Task: estimate the PBEsol on HSE06 geometries result for F on O's site in α-quartz GeO2 (space group P3121) (charge 0, spin 1/2, about C1 symmetry, nucleus: Ge with 3 O at 1.77 to 1.78 Å, with the most spin) (remark: this charge is never the stable one; the isotropic part lacks core polarization).
Answer: isotropic ⁷³Ge hyperfine constant -655 MHz and ⁷³Ge axial hyperfine parameter b (defined by A∥ = a + 2b) -15.1 MHz

Q: What does r²SCAN+rVV10 give for single Mg atom on freestanding 1H-MoSe2 monolayer with two adjacent Se column vacancies (four Se atoms missing) (at the relaxed adatom position)?
A: The atoms-in-molecules (AIM) charge on Mg is 1.52 e, the m_Hirshfeld(Mg) is 0.00 μ_B, the M_tot is 0 μ_B, the d_min(Mg–Se) is 2.56 Å and the d_min(Mg–Mo) is 2.64 Å.